Sr$_3$PBr$_3$ [No. 214]
functional: r2SCAN+rVV10
mean on-site interatomic force constant (IFC) for Sr: 78 N/m
mean on-site interatomic force constant (IFC) for P: 100 N/m
mean on-site interatomic force constant (IFC) for Br: 41 N/m